## intermetallic TiTaRu2 (P4/mmm), substitutional Nb on the Ti site, 1 out of 8
revTPSS results
remark: doubtful: it includes the strain energy of another functional's geometry
substitutional energy: 1.47 eV

## ordered Mo0.875W0.125 (Im-3m), substitutional Ta on the W site, 1 out of 4
PBEsol results
substitutional energy: -0.53 eV

## Sc2VN3 (scandium vanadium nitride) (P-3m1), substitutional Cd on the vanadium site, 1 out of 4
PET-OMat-S (machine-learned potential) results
substitutional energy: 4.42 eV

## TaWS4 (tantalum tungsten sulfide) (P-6m2), substitutional Cr on the Ta site, +1% biaxial strain in the (0001) plane, 1/4 doping
PET-OMat-S (machine-learned potential) results
remark: doubtful: it includes the strain energy of another functional's geometry
substitutional energy: 1.12 eV

## diamond cubic Si (Fd-3m), B substituting for Si, 1 in 54
PBE results
substitutional energy: 0.85 eV

## Bi3Sb3Se4Te5 (P1), substitutional P on the Se site (next to 3 Bi), 1 out of 8
PBE+D3(BJ) results
remark: doubtful
substitutional energy: 1.30 eV

## silicon dioxide (P2_1), substitutional Al on the Si site (site 2 of 2), 1 out of 12
PBEsol results
substitutional energy: 2.56 eV

## hydrophilite (calcium dichloride), substitutional Br on the Cl site, 1 out of 16
PBE+D3(BJ) results
remark: doubtful: it includes the strain energy of another functional's geometry
substitutional energy: 0.45 eV

## CdHg2Te3 (C2), Cu substituting for Hg, 1 in 8
PET-OMat-S (machine-learned potential) results
substitutional energy: 0.60 eV

## C15 CaNi2 (Fd-3m), Cd substituting for Ca, 1 in 8
PET-MAD-S 1.6 (machine-learned potential) results
substitutional energy: 0.01 eV

## 4H-carborundum, substitutional Ga on the Si site (site 1 of 2), 1 out of 16
RPBE results
substitutional energy: 2.52 eV

## rock-salt HfC (Fm-3m), Mn substituting for Hf, 1 in 16
LDA results
remark: doubtful: it includes the strain energy of another functional's geometry
substitutional energy: 4.20 eV

## rhombohedral CsGeBr3 (R3m), Al substituting for Ge, 1 in 7
PET-OMAD-S (machine-learned potential) results
substitutional energy: -1.05 eV

## RuIr3Ni2Si3 (ruthenium iridium nickel silicide) (P3m1), substitutional Al on the Ir site (next to 3 Ni, 1 Ru and 6 Si), 1 out of 12
PET-OMAD-S (machine-learned potential) results
substitutional energy: 0.76 eV

## PtPdSi2 (platinum palladium silicide) (P2_1/m), substitutional Ge on the Si site (site 1 of 2), biaxially strained by -3% in the ordered crystal's own (010) plane, 1 out of 16
r2SCAN+D3(BJ)-ATM results
substitutional energy: 0.41 eV

## InGaSSe (R3m), N substituting for S (next to 3 In), 1 in 8
SevenNet-l3i5 (machine-learned potential) results
remark: doubtful: it includes the strain energy of another functional's geometry
substitutional energy: 2.57 eV